Calculated properties

## stenonite (Sr2Al(CO3)F5)
r2SCAN results
average on-site harmonic force constant for strontium: 119 N/m
average on-site harmonic force constant for aluminum: 396 N/m
average on-site harmonic force constant for carbon: 909 N/m
average on-site harmonic force constant for oxygen: 403 N/m
average on-site harmonic force constant for fluorine: 133 N/m